[OFR2] rhombohedral ordered Pd₃Al₀.₅In₀.₅ in #166, 2:2 superlattice: volume = 15.0 Å³/atom
[PBEsol] tetragonal PtGaSi in #129: volume = 16.6 Å³/atom